DFT results

Ba(ClO3)2·H2O (C2/c) / r2SCAN / incompressibility: 35 GPa
hexagonal Nb₆NiAl₂ (No. 189) / r2SCAN / average partial charge on niobium by Bader partitioning: 0.40 e / average partial charge on nickel by Bader partitioning: -1.54 e / average partial charge on aluminum by Bader partitioning: -0.42 e
orthorhombic PdAu (No. 51) / r2SCAN / bare intraband plasma frequency ħω_p: 5.50 eV / lowest principal unscreened plasma frequency: 4.98 eV / lowest plasmon energy ħω_pl: 23.01 eV / −Re(ε)/Im(ε) at a wavelength of 633 nm: 0.32 / solar absorptance of an opaque sample: 37 % / visible light transmission (VLT) through a 10 nm film: 28 %
orthorhombic AgPuO₄ (No. 65) / r2SCAN / DOS(E_F) (with SOC): 0.12 per eV per atom
La4PtTe2S (P2/m) / r2SCAN+rVV10 / (ρλ)_max (worst transport axis): 55.8 ×10⁻¹⁶ Ω m²
Ca3Au3Zn8 (Immm) / r2SCAN / formation energy: -0.41 eV/atom
tetragonal Hf₃Mo₂Au (No. 123) / r2SCAN / reflectance at a wavelength of 450 nm: 44 % / reflectance at a wavelength of 550 nm: 43 % / reflectance at a wavelength of 633 nm: 53 % / reflectance at a wavelength of 650 nm: 54 %
tetragonal Ta₃Fe (No. 123) / r2SCAN / reflectance at a wavelength of 450 nm: 52 % / reflectance at a wavelength of 550 nm: 55 % / reflectance at a wavelength of 633 nm: 60 % / reflectance at a wavelength of 650 nm: 61 %
tetragonal Mg₃₀CoTiO₃₂ (No. 123) / r2SCAN+U / magnitude of e²qQ/h at the Ti site: 13.7 MHz / max. NQR freq. (Ti): 2.94 MHz
monoclinic MnRh₂Te₂Se₂ (No. 12) / r2SCAN / formation energy: -0.55 eV/atom
triclinic Li₂PbPuBr₈ (No. 2) / r2SCAN+rVV10 / μ_0M: 0.12 T
tetragonal VPd₅Zn (No. 123) / r2SCAN / minimum Pd–Zn interatomic distance: 2.53 Å / smallest palladium–palladium separation d_min: 2.71 Å / minimum V–Pd interatomic distance: 2.71 Å